Simulation summary

crystal, case, theory, remark, result
unsupported 6-cation-layer ZrO₂ (1̄11) slab cleaved from the monoclinic P21/c phase, "bare, doped with 1 Al for Zr and 1 interstitial H per 44 Å² cell, dopants in the second cation layer", LDA on r2SCAN+rVV10 geometries, not checked against measurements, energy to incorporate Al from α-Al₂O₃ and H₂O while expelling monoclinic ZrO₂ 0.774 eV per Al; doping-induced change in the vacuum level difference (dopant-side surface minus opposite surface) 0.16 eV
"freestanding (100)-oriented HfO₂ thin film 6 cation layers thick, cut from the ferroelectric orthorhombic Pca2_1 phase", "polar axis c, 1×2 cell, bare, doped with 1 Al for Hf and 1 interstitial H per 51 Å² cell, dopants in the outermost cation layer", r2SCAN on r2SCAN+rVV10 geometries, not checked against measurements; the doped film is only metastable, energy to incorporate Al from α-Al₂O₃ and H₂O while expelling monoclinic HfO₂ -1.158 eV per Al; doping-induced change in the vacuum level difference (dopant-side surface minus opposite surface) -0.13 eV